When trigonal CaIr<sub>2</sub>P<sub>2</sub> (P3<sub>2</sub>21, No. 154) is calculated with r²SCAN, the mean on-site interatomic force constant (IFC) for Ca is 67 N/m, the mean on-site interatomic force constant (IFC) for Ir is 271 N/m and the mean on-site interatomic force constant (IFC) for P is 269 N/m.

When orthorhombic Ca<sub>2</sub>Cu<sub>2</sub>Ga (Immm, No. 71) is calculated with r²SCAN, the mean on-site interatomic force constant (IFC) for Ca is 63 N/m, the mean on-site interatomic force constant (IFC) for Cu is 59 N/m and the mean on-site interatomic force constant (IFC) for Ga is 78 N/m.